the antipolar Pbca phase of ZrO2 with Sc and Ta substituted on 6.25% and 6.25% of the cation sites, respectively (zero stress, one Zr28Sc2Ta2O64 special quasirandom structure (SQS)) was studied in HSE06 on r²SCAN+rVV10 geometries (remark: not checked against measurements), where its highest occupied energy level vs. that of the polar Pca2_1 polymorph, aligned on the anions equals -0.13 eV and its ΔE_C relative to the polar Pca21 phase (aligned at the anions) equals -0.16 eV.
the gas-phase abstraction CuCl + CH3 → Cu + CH3Cl was studied in PBE0-D3(BJ)//ωB97X-D3(BJ) (remark: the same calculation in ωB97M-V missed its lab check on activation energies), where its H(TS) − H(separated reactants) at 298 K on the doublet (S = 1/2) surface equals 24.1 kJ/mol.
the aqueous cleavage of the Si-O bond of SiF3-OH by water (3 further explicit waters, in pure water, associative path) was studied in ωB97M-V/SMD//B3LYP-D4 (remark: this method missed its lab check), where its E_elec(RC) rel. to isolated reactants equals -32.4 kJ/mol, its E_el(TS1, Si-O formation) − E_el(separated reactants) equals -27.9 kJ/mol, its electronic energy of INT1 (adduct) relative to the isolated reactants equals -43.4 kJ/mol, its ΔE_elec of the H-transfer transition state TS2 vs. separated reactants equals -37.7 kJ/mol, its electronic energy of the addition intermediate Int2 relative to the separated-reactant asymptote equals -52.7 kJ/mol and its electronic energy change from the separated reactants to transition state 3 (hydrogen transfer) equals -37.2 kJ/mol.
the antipolar Pbca phase of ZrO2 with Y and Ta substituted on 6.25% and 6.25% of the cation sites, respectively (zero stress, one Zr28Y2Ta2O64 special quasirandom structure (SQS)) was studied in DFT-PBEsol (remark: not checked against measurements), where its energy relative to the polar orthorhombic Pca2_1 phase equals -11.5 meV per formula unit.
H2O adsorbed on a full inhibitor layer of trimethoxy(propyl)silane (bound by Si(nPr)(OMe)3 → SiC6H15O3* + ½ H2; 1.9 per nm²) on bare Ru(0001) slab (cell footprint 1.57 nm²) was studied in RPBE//r²SCAN+rVV10 (remark: r2SCAN+rVV10 missed its lab check on layers' densities and losses), where its molecular adsorption energy (negative if bound) equals 0.53 eV.
Within ωB97M-V//PBE0-D3(BJ), the gas-phase reaction ZnCl2 + HF → ZnFCl + HCl (remark: not checked against measurements; the saddle lies below the separated products; the barrier from the reactants' complex may be much higher) is found to have an enthalpy of activation at 298 K (one step, relative to separated reactants) of 33.3 kJ/mol, a Δ‡G (one step, 298 K, 1 bar, from separated reactants) of 68 kJ/mol, a Δ‡G (one step, 500 K, 1 bar, from separated reactants) of 92 kJ/mol and a Δ‡G (one step, 700 K, 1 bar, from separated reactants) of 117 kJ/mol.
Within r²SCAN on HSE06 geometries, a B-vacancy complex (BGe–VGe) in diamond-cubic Ge (Fd-3m, cubic) (at the measured lattice, charge 0, spin 1/2, about Cs symmetry, nucleus: B with 3 Ge at 2.08 Å, part of the defect, 4.39 Å from the atom with the most spin) (remark: sensitive to the k-mesh; in a test radical the isotropic part was over 25% off the all-electron value) is found to have an isotropic component of the boron-11 hyperfine interaction of 2.80 MHz and a dipolar hyperfine coupling T of ¹¹B (A∥ = a_iso + 2T) of 0.39 MHz.
Within r²SCAN+rVV10, silicon-doped HfO2, orthorhombic, space group Pbcn (No. 60), 6.25% cation-site doping (film constrained in plane to the (111) net of the polar phase, biaxially strained by +2%, own lowest-energy orientation, alloy modeled by one Hf30Si2O64 SQS) is found to have a mean Bader charge on Si atoms of 3.31 e, a mean Bader charge on Hf atoms of 2.74 e and a mean Bader charge on O atoms of -1.39 e.
Within ωB97M-V//ωB97X-D3(BJ), the gas-phase dissociation SiMe2(OEt)⁺ → SiMe(OEt)⁺ + CH3 (remark: not checked against measurements) is found to have a 0 K dissociation energy of 4.16 eV.
A C atom (in C2H5; bonded to 3 H and C) of reacted ZnEt2 (split into C2H5Zn (on As) and C2H5 (on Ga)) on pristine GaAs(110) (coverage 0.74 × 10¹⁴ cm⁻²) was studied in HSE06 ΔSCF on r²SCAN+rVV10 geometries (remark: its lab check passed, but had no case like this; other products may be lower), where its C 1s BE (vs. E_vac of the adsorbate-free surface, one-point calibration to experiment) equals 289.28 eV.
the bcc Mo Σ3 (111)[1-10] symmetric tilt GB with Si at the boundary (solute in place of Mo, solute density per area 1.45 nm⁻²) was studied in LAK + Landauer transport (remark: the same calculation in r2SCAN missed its lab check on pure metals' clean boundaries), where its solute-induced increase in specific grain boundary resistance equals 0.139 fΩ m², its AR equals 0.943 fΩ m², its electron reflection coefficient R (mean) equals 52.3 % and its specific Landauer conductance (per unit area) equals 0.5543 ×10¹⁵ S/m².
a single Ru adatom on W(110) with 0.25 ML Sn substituted into the top layer was studied in r²SCAN+rVV10 (remark: the added element's arrangement is assumed), where its shortest interatomic distance to W at the equilibrium adsorption site (lowest in energy) equals 2.43 Å, its height h at the preferred adsorption site, above the top atom of the clean surface equals 1.18 Å, its Bader charge at the most stable site equals -0.61 e and its magnitude of the adatom's Hirshfeld magnetic moment (spin only) at the lowest-energy site equals 0.52 μ_B.
Within RPBE-D3//r²SCAN+rVV10, SiH2Cl2 on the bare AlN(10-10) surface (coverage 1.08 per nm², reacted: split into SiH2Cl (on Al and N) and Cl (on Al), 1 Si-Cl bond opened) (remark: not checked against measurements; other products may be lower) is found to have a reactive adsorption energy E_ads vs. gas-phase adsorbate (more negative = stronger binding) of -3.64 eV.
gaseous HOPHO2 was studied in ωB97M-V//ωB97X-D3(BJ) (remark: not checked against measurements), where its adiabatic electron affinity E_ea equals 4.23 eV.
Within B2GP-PLYP-D3(BJ)//ωB97X-D3(BJ), the gas-phase dissociative ionization e⁻ + Hf(OMe)3 → Hf(OMe)2⁺ + OCH3 + 2 e⁻ (remark: not checked against measurements) is found to have a thermodynamic threshold energy at 0 K of 11.03 eV.
antiparallel BL ZrSe2 in the AbC AcB → AbC BaC sliding transition (stacking listed bottom to top, anions in uppercase) was studied in DFT (LDA) (remark: not checked against measurements), where its lattice constant (fixed at the monolayer value) equals 3.709 Å, its monolayer 2D elastic constant C11 equals 70.2 N/m and its monolayer 2D elastic constant C12 equals 13.5 N/m.
the gas-phase electron-impact dissociative ionization e + SeOBr → SeO⁺ + Br + 2e was studied in PBE0-D3(BJ)//ωB97X-D3(BJ) (remark: not checked against measurements), where its thermodynamic threshold energy at 0 K equals 12.05 eV.
Within DFT-PBEsol, anatase TiO2 with 1 Y for Ti and 1 P for Ti in 8 formula units (lowest arrangement found, stress-free) (remark: the same calculation in r2SCAN+rVV10 missed its lab check; the anatase cell is partly reconstructed; these methods wrongly put other TiO2 phases below rutile) is found to have an energy with the rutile phase taken as zero of -62.1 meV per formula unit.
A C atom (in C4H8O; bonded to 2 H and 2 C; one of 2 alike) of reacted butanal (inserted into a surface Si-O bond) on dried a-SiO2 with strained, exposed Si atoms and 1.4 free OH groups per nm² (coverage 0.69 × 10¹⁴ cm⁻²) was studied in r²SCAN ΔSCF on r²SCAN+rVV10 geometries (remark: its lab check passed, but had no case like this; one small patch, and a learned potential made the glass; the surface is metastable, as it has a lower form; other products may be lower), where its C 1s BE (vs. E_vac of the adsorbate-free surface, one-point calibration to experiment) equals 290.30 eV.
O-vacancy defect in an a-Ga-Zn-O film composition of Ga:Zn = 1:1 (atomic) (N = 162 atoms, sample 1) was studied in HISS + transition-state theory with r²SCAN prefactors (remark: a learned potential made the glass; not checked against measurements; the highest saddle's energy is only estimated), where its activation energy for defect diffusion (charge +2, 100–400 °C) equals 1.99 eV and its log10 of the frequency factor D_0 for diffusion in cm²/s, charge +2, 100–400 °C equals -1.8.
Within PBEsol + Landauer transport, Si occupying Ni sites at a symmetric tilt boundary in CsCl-type NiAl (Σ = 5, boundary plane (210), tilt axis [001]) (5.45 at/nm² of solute) (remark: the same calculation in r2SCAN missed its lab check on pure metals' clean boundaries; may not be converged) is found to have a solute-induced increase in specific grain boundary resistance of 0.481 fΩ m², an AR of 1.26 fΩ m², an electron reflection coefficient R (mean) of 56.4 % and a specific Landauer conductance (per unit area) of 0.4460 ×10¹⁵ S/m².
Within r²SCAN ΔSCF on r²SCAN+rVV10 geometries, an O atom (bonded to H and C, and to Zr of the surface; donating an H bond to O) of intact adsorbed iPrOH on hydroxylated monoclinic ZrO2(-111), with 4.5 bridging OH per nm² (coverage 0.75 per nm²) (remark: not checked against measurements; a bond of the surface opens) is found to have a core-level O 1s binding-energy shift (relative to O bonded to H and C in gaseous iPrOH) of -1.44 eV, an initial-state part of the O 1s shift (relative to O bonded to H and C in gaseous iPrOH) of 0.75 eV and a final-state (screening) part of the O 1s shift (relative to O bonded to H and C in gaseous iPrOH) of -2.19 eV.
A Ga atom (bonded to 4 O at 1.83 to 1.89 Å) in a-In–Ga–Zn–O with cation ratio In:Ga:Zn = 10:1:1 (defect-free, melt-quenched sample 3) was studied in DFT-r2SCAN (remark: such values missed their lab check; a learned potential made the glass; the sign means little, as η is near 1), where its nuclear quadrupole coupling constant C_Q of ⁷¹Ga equals 8.4 MHz and its electric field gradient asymmetry parameter equals 0.99.
One Ar atom in non-crystalline Al2SiO5 (lowest-energy interstitial site of one cell, centre 2.48 Å from the nearest pristine host atom, shortest contact with the host Ar···O 2.80 Å) was studied in rev-vdW-DF2 on r²SCAN+rVV10 geometries (remark: not checked against measurements; a learned potential made the glass; bonds of the glass change; counted from a lower form of the glass), where its solution energy E_sol (gas-phase reference, negative = bound) equals 0.70 eV.
a free pair of neutral technetium atoms (lowest state found, classical two-body scattering using the repulsive portion of V(R), COM collision energy) was studied in scalar-relativistic MP2 (remark: not checked against measurements; less sure, as one determinant describes the pair poorly; far from CCSD(T), as second order isn't enough), where its momentum-transport cross section for collisions at 100 eV equals 4.34 Å², its momentum-transport cross section for collisions at 300 eV equals 2.97 Å², its momentum-transport cross section for collisions at 1000 eV equals 1.76 Å² and its momentum-transport cross section for collisions at 3000 eV equals 0.944 Å².
the reaction Zn(C2H5)Cl* → ZnCl* + C2H5* on Ni(111) was studied in harmonic transition-state theory on optB88-vdW//rev-vdW-DF2 (remark: the same calculation in rev-vdW-DF2 missed its lab check on barriers; only an estimate, as no saddle converged; a reactant or product has no intact minimum), where its log10 of the reverse rate constant in s⁻¹ at 300 °C, per site at unit coverages equals 7.5.
Within transition-state theory on r²SCAN+rVV10, an isolated Ge adatom on the clean p(2×2) buckled-dimer Si(100) surface (remark: this method missed its lab check on barriers; the search for paths was incomplete; a lower route may have been missed; probably depends on the cell's size; assumes that the spin changes freely along the path) is found to have a rate constant k_hop(25 °C) per path, second easiest direction of 0.0013 s⁻¹, a rate constant k_hop(100 °C) per path, second easiest direction of 2.0 s⁻¹, a rate constant k_hop(250 °C) per path, second easiest direction of 8700 s⁻¹ and a rate constant k_hop(400 °C) per path, second easiest direction of 900000 s⁻¹.
Within transition-state theory on PBE0-D3(BJ), the gas-phase reaction Ga(NiPr2)3 → GaH(NiPr2)2 + iPrN=CMe2 (remark: not checked against measurements) is found to have a log10 k_uni (s⁻¹) in the high-pressure limit at 200 °C of -4.1, a log10 k_uni (s⁻¹) in the high-pressure limit at 300 °C of -1.2 and a log10 k_uni (s⁻¹) in the high-pressure limit at 400 °C of 0.9.
Within harmonic transition-state theory on RPBE//rev-vdW-DF2, the reaction Mo((CH3)3CN)(NH2)* → Mo((CH3)3CNH)(NH)* on Mo/N-terminated β-Mo2N(001) (remark: a much lower path may exist) is found to have a log10(k_−1/s⁻¹), reverse step, T = 300 °C of -4.9.
Within harmonic transition-state theory on optB88-vdW//rev-vdW-DF2, the elementary step SiH2N(CH3)2* + * → SiHN(CH3)2* + H* on tetragonal MoSi2(112) with Si termination (remark: the same calculation in rev-vdW-DF2 missed its lab check on barriers) is found to have a log10 of the rate constant of the forward reaction in s⁻¹ at 200 °C of 6.0, a log10 of the rate constant of the forward reaction in s⁻¹ at 300 °C of 7.3 and a log10 of the rate constant of the forward reaction in s⁻¹ at 400 °C of 8.2.
Within r²SCAN on PBEsol geometries, a random distribution of Cl on the N sublattice of TaN (P-6m2, hexagonal) (defect-to-lattice-site ratio 11.8:100, corresponding to 24% of the nitrogen positions) (remark: the lattice partly rebuilt itself on relaxing; a cell changed shape, which a film might not allow; not fully relaxed) is found to have a g(E_F), electronic density of states per atom at the Fermi level of 0.32 states/(eV atom).
Within CCSD(T)//ωB97X-D3(BJ), gaseous GeH2I (name: iodogermyl radical) (remark: not checked against measurements) is found to have a vertical IP of 8.38 eV, an adiabatic ionization energy of 7.66 eV and an adiabatic electron affinity E_ea of 2.53 eV.